Calculated properties

Formula  Symmetry  Case  Theory  Remark  Result
a-InGaZnO (In:Ga:Zn = 5:1:6)  -  In atom (bonded to 5 O; to 6 O without the defect; 2.39 Å from the defect) at an O vacancy (charge 0; the missing O was bonded to 2 In and 2 Zn; nearest metals In at 1.7 Å, Zn at 1.7 Å, In at 2.4 Å, Zn at 2.7 Å and Zn at 3.1 Å)  r2SCAN meta-GGA  such values missed their lab check, which had only other elements; a learned potential made the glass; the sign means little, as η is near 1  quadrupole coupling C_Q of ¹¹⁵In -181 MHz; field-gradient asymmetry η 1
alpha-Al₂O₃  R3̄c  Ca–Y complex (Ca_Al–Y_Al), charge 0, spin 1/2, about C1 symmetry, nucleus: O with 4 Al at 1.85 to 1.99 Å, 2.54 Å from the atom with the most spin  DD-PBE0 on HSE06 geometries  -  isotropic ¹⁷O hyperfine coupling a -7.79 MHz; axial ¹⁷O hyperfine coupling b (A∥ = a + 2b) -8.16 MHz; quadrupole coupling eQVzz/h of ¹⁷O 1.93 MHz; net spin on the atom (in its Voronoi cell) 0.043 electrons
wurtzite ZnO  -  vacancy–vacancy complex (Vac_O–Vac_Zn), net spin 1 μB at charge +1 and 0 μB at charge 0  DD-r²SCAN  such values missed their lab check  emission width at 0 K (electron capture at charge +1) 0.46 eV
an extra Rh atom in amorphous MgSiO3  -  charge +1, mean over cells  DD-PBE0 on r²SCAN geometries  not checked against measurements; a learned potential made the glass; an electronic state is unsure; the glass settles at the lowest site, which raises the barrier  barrier to migrate 10 Å from its lowest site 2.22 eV
interstitial H in amorphous Ga-Zn oxide (Ga:Zn = 1:5)  -  Fermi level at the conduction band minimum, against ½H2  HISS  a learned potential made the glass; not checked against measurements  standard deviation over samples of the formation energy at the most stable site (charge +1) 0.19 eV
a-InGaZnO (In:Ga:Zn = 3:2:1)  -  O atom (bonded to 2 In and 1 Ga; 3.92 Å from the defect) at an O vacancy (charge 0; the missing O was bonded to 1 In, 1 Ga and 1 Zn; nearest metals Zn at 2.1 Å, In at 2.3 Å, Ga at 2.5 Å, Ga at 2.6 Å and Zn at 3.2 Å)  LAK on r²SCAN geometries  such values missed their lab check; a learned potential made the glass  quadrupole coupling C_Q of ¹⁷O -3.30 MHz
Si₂N₂O  Cmc2₁  Cᵢ diffusion, path: the lowest for long-range travel along one line, charge -2  r2SCAN meta-GGA  a rival form or path lies close; not checked against measurements  migration barrier at a hydrostatic volume change of -1.5% 2.160 eV; migration barrier at a hydrostatic volume change of +1.5% 2.241 eV; migration barrier at -2% biaxial strain in the (001) plane 2.052 eV; migration barrier at +2% biaxial strain in the (001) plane 2.450 eV; migration barrier at -1% strain under uniaxial stress along [100] 2.158 eV; migration barrier at +1% strain under uniaxial stress along [100] 2.236 eV
glassy ZrO₂  -  reaction Zr-O + H2S → Zr-SH + H-O of one molecule with one Zr-O bond, at one 1.96 Å bond picked for a low product, with the attacked Zr bonded to 6 O, and the leaving O to 2 Zr at an angle of 146° to the bond  PBE0-D3(BJ) on r²SCAN+rVV10 geometries  not checked against measurements; a learned potential made the glass; other bonds change too; the search is unsure in glasses with a metal  energy of the molecule beside the bond before it reacts (relative to the free gas and the empty glass) 0.64 eV
reaction AlH(CH3)2* → Al(CH3)2* + H* on Al-terminated γ-TiAl(110) precovered with 8.8 Cl per nm²  -  1.37 nm² cell  rev-vdW-DF2  the layer has a lower arrangement that the search missed; the surface itself rearranges; counts from the reactant's rearranged layer; the top may be too high, as its layer is in a higher form than the reactant's; the search may have missed a lower arrangement of the layer; may include a further rebuilding of the surface; the layer is metastable  Al-H distance in the transition state (breaking bond) 2.20 Å; magnitude of the transition state's imaginary frequency (rigid slab) 40 cm-1; net Bader charge on the adsorbate in the transition state 0.16 e; zero-point correction to the forward barrier -0.03 eV
zinc-blende GaAs  -  Be–vacancy complex (Be_Ga–Vac_As), charge +1, spin 1/2, about Cs symmetry, nucleus: As with 4 Ga at 2.45 to 2.47 Å, 2.46 Å from the atom with the most spin, mean of 2 alike  r²SCAN on HSE06 geometries  this charge is never the stable one  quadrupole coupling eQVzz/h of ⁷⁵As 28.0 MHz; net spin on the atom (in its Voronoi cell) 0.039 electrons
third transition state in the aqueous cleavage of the Si-C bond of SiF3-CH3 (a cluster model of a low-k organosilicate) by water  -  6 further explicit waters, in pure water, associative path; at this point: Si-C breaks and H transfer  ωB97M-V/SMD//B3LYP-D4  -  Si-C Wiberg bond order (bond to the leaving group) 0.42; intrinsic atomic orbital charge on the central Si 1.99 e; intrinsic atomic orbital charge on the leaving C -0.87 e
TaN  P6̄2m  ε-phase structure, in shear on (11-20) along [0001], other stresses relaxed  r2SCAN meta-GGA  -  distance between the Ta-N neighbours that the load stretches most (at 17.5% shear strain) 2.477 Å; distance between the Ta-N neighbours that the load stretches most (at 19.2% shear strain) 2.543 Å; distance between the Ta-N neighbours that the load stretches most (at 21% shear strain) 2.614 Å
aqueous wet-etch step in which two HF together break the Si-N bond of the SiCN model Si(CH₃)(OH)₂-NHSiH₃  -  3 further explicit waters, etchant at 1 mol/L, its parts already together, associative path  ωB97M-V/C-PCM//B3LYP-D4  this method missed its lab check; ωB97M-V's Si-N barriers are far below those from measured etch rates  Gibbs energy barrier at 25 °C (largest rise from the reactants or any minimum reached first) 41.4 kJ/mol; log10 of the Eyring rate per bond in s⁻¹ (25 °C, 1 mol/L of preassociated etchant) 5.5
W(NtBu)2(NMe2)2 adsorbed on Si(111), with one Cl on each top Si atom  -  coverage 0.65 per nm², intact  r²SCAN+rVV10  the gap nearly closes, so it's sensitive to the cell and method  shortest nonbonded distance from adsorbate H to surface Cl 2.90 Å
single Cr atom adsorbed at an A-type, square-microfaceted step of Al(111)  -  -  transition-state theory on RPBE with r²SCAN+rVV10's prefactor  the same calculation in r2SCAN+rVV10 missed its lab check on barriers  rate per path of descending the step by a hop (25 °C) 1.9e+06 s⁻¹; rate per path of descending the step by a hop (100 °C) 3.2e+07 s⁻¹; rate per path of descending the step by a hop (250 °C) 8.1e+08 s⁻¹; rate per path of descending the step by a hop (400 °C) 4.8e+09 s⁻¹
amorphous In-Ga-Zn oxide (In:Ga:Zn = 5:1:3)  -  O atom (bonded to 3 In and 1 Zn; 3.27 Å from the defect) at interstitial H (charge -1; as a hydroxyl; nearest metals In at 2.3 Å, Zn at 2.5 Å, In at 2.5 Å, In at 2.7 Å and Zn at 3.0 Å)  HSE06 on r²SCAN geometries  such values missed their lab check; a learned potential made the glass; metals trap two of the electrons, and in HSE06 such forms are almost never as stable as charge +1; includes a lasting rearrangement of the glass  quadrupole coupling C_Q of ¹⁷O -0.87 MHz
MoF₅* + SiH₃* → MoF₄* + SiH₃F* over the Mo/Si-terminated (110) surface of the tetragonal polymorph of MoSi₂  -  -  RPBE//rev-vdW-DF2  this method puts whole depositions too far uphill  reaction energy (each species adsorbed separately) -0.97 eV
Si₃H₈* → SiH₃SiHSiH₃* + H* step on Co/Si-terminated CoSi(100) carrying 0.6 preadsorbed 1,4-diisopropyl-1,4-diazabutadiene (iPr-dad) ligands per nm²  -  1.56 nm² cell, iPr-dad: 1,4-diisopropyl-1,4-diazabutadiene  r²SCAN+rVV10//rev-vdW-DF2  the same calculation in rev-vdW-DF2 missed its lab check on clean surfaces' barriers; an adsorbate has partly split; an adsorbed state may be short-lived; it may split as it lands; the slab's lower magnetic state isn't used  activation barrier from the adsorbed reactant 0.34 eV
a-InGaZnO₄ with 6.9 surface OH sites per nm²  -  band of the O-H stretch of OH bonded to two Zn (one mode per cell) at the reacting site before the step O-H* + AlMe3 → O-AlMe2* + CH4, 1.2 nm² cell  rev-vdW-DF2  not checked against measurements; one small patch, and a learned potential made the glass  infrared intensity (per cell, field normal to the surface) 19 km/mol
glassy GeSe  -  reaction Ge-Se + NH3 → Ge-NH2 + H-Se of one molecule with one Ge-Se bond, at one 2.4 Å bond picked as typical, with the attacked Ge bonded to 2 Se and 2 Ge, and the leaving Se to 2 Ge at an angle of 94° to the bond  PBE0-D3(BJ) on r²SCAN+rVV10 geometries  not checked against measurements; a learned potential made the glass; other bonds change too  energy of the molecule beside the bond before it reacts (relative to the free gas and the empty glass) 0.09 eV
gaseous SnCl(OMe)  -  name: chloro(methoxo)tin  G0W0@ωB97X-D3(BJ)//ωB97X-D3(BJ)  not checked against measurements  binding energy of occupied level 8 (counted from the highest, with levels of like energy grouped) 22.0 eV; binding energy of occupied level 9 (counted from the highest, with levels of like energy grouped) 24.1 eV; binding energy of occupied level 10 (counted from the highest, with levels of like energy grouped) 30.1 eV
rock-salt MgO  -  substitutional Rh impurity at the Mg site, charge -1, spin 1, about Oh symmetry, nucleus: Mg with 6 O at 1.97 to 2.12 Å, 4.25 Å from the atom with the most spin, mean of 6 alike  r²SCAN on HSE06 geometries  the isotropic part lacks core polarization  isotropic ²⁵Mg hyperfine coupling a -2.20 MHz; axial ²⁵Mg hyperfine coupling b (A∥ = a + 2b) -0.20 MHz
reaction Rh(CH2CHCHCH2)(Cp)* → Rh(CH2CHCCH2)(Cp)* + H* on Rh(111) precovered with 10.2 O per nm²  -  1.57 nm² cell  rev-vdW-DF2  this method missed its lab check on clean surfaces' barriers; any barrier to entering the layer is left out  energy of the transition state relative to the gas-phase reactant -0.39 eV
MgF2(110)  -  reaction Mg* + NMe3(g) → Mg(NMe3)* at a top Mg atom (originally bonded to 5 F), 1.58 nm² cell  RPBE//r²SCAN+rVV10  not checked against measurements  reaction energy of the ligand's uptake -0.29 eV